Calculated properties

CoCuP (space group F-43m) by MACE-MPA-0 (machine-learned potential) => longitudinal speed of sound in a polycrystal 5.971 km/s, transverse speed of sound in a polycrystal 2.886 km/s, elastic Debye temperature 419.3 K
Mo3PtRh2 (space group P-6m2) by r2SCAN meta-GGA (remark: without LO-TO splitting) => highest zone-center phonon 207 cm-1
Ir2MoZn (space group Cmmm) by mBEEF => theoretical band gap 0.00 eV
Ag2KRbSe2 (space group P-3m1) by optPBE-vdW => lowest optical phonon at the zone centre (negative if imaginary) 43.57 cm⁻¹
B4N3P (space group Cm), -0.5% biaxial strain in the (001) plane by HSE06 hybrid DFT => theoretical band gap 1.85 eV
AuGaSTe (space group I212121) by r2SCAN meta-GGA (remark: without LO-TO splitting) => highest zone-center phonon 310 cm-1
Ca3O5Si (space group P-43m), on the lattice of Ca3GeO5 by DFT-LDA => lowest optical phonon at the zone centre (negative if imaginary) 158.3 cm⁻¹, mean electronic relative permittivity 3.365, long-wavelength refractive index (mean over directions) 1.834, birefringence (extraordinary less ordinary index) 0.000 [experiment: unstrained Ca3O5Si (alite): refractive index = 1.718 (at 589 nm); unstrained Ca3O5Si (phase not stated): size of the birefringence = 0.009]
AlInPd2 (space group P4/mmm) by HSE06 hybrid DFT => bulk modulus 141 GPa